formula & case & functional & remark & E$_a$ for permeation (highest transition state on the easiest route through the glass vs. the free gas) [eV] & diffusion barrier (highest point on the lowest-barrier path through the glass, relative to the lowest-energy site) [eV] \\
\hline
amorphous organosilicate dielectric (SiCOH) containing one -CH3 group per silicon atom (simulated as Si$_{22}$C$_{22}$O$_{33}$H$_{66}$) & one CO molecule, at one cell's bottleneck, centred 1.5 Å from the nearest atom of the undisturbed glass, closest contact O to H 2.38 Å & rev-vdW-DF2 on r2SCAN+rVV10 geometries & not checked against measurements; the glass is a bond-switching model & 0.55 & 0.73 \\
organosilicate glass (SiCOH) with one methyl group to three Si (modelled as Si30C10O55H30) & one N2 molecule, at one cell's bottleneck, centred 1.79 Å from the nearest atom of the undisturbed glass, closest contact N to H 2.48 Å & rev-vdW-DF2 on r2SCAN+rVV10 geometries & not checked against measurements; the glass is a bond-switching model; what the saddle joins is unconfirmed; the top is approximate, as no saddle converged & 0.07 & 0.29 \\